Simulation summary

## barium holmium niobate [No. 225]
r2SCAN meta-GGA results
total magnetic moment per atom: 0.40 μ_B/atom

## La<sub>3</sub>Mn<sub>2</sub>N<sub>5</sub> [No. 71], (100) surface, 5.4 Å film
HSE06 hybrid DFT results
remark: not the ground state
total magnetic moment per atom: 0.47 μ_B/atom

## RuIr<sub>2</sub>Co<sub>2</sub>, thin (0001)-oriented layer, about 10 Å thick (on the ordered crystal's own axes)
r2SCAN meta-GGA results
remark: doubtful: the cell isn't fully relaxed
total magnetic moment per atom: 1.23 μ_B/atom

## LiCrSe<sub>2</sub> [No. 166], (11-20) surface, 7.3 Å film
r2SCAN+rVV10 results
total magnetic moment per atom: 0.75 μ_B/atom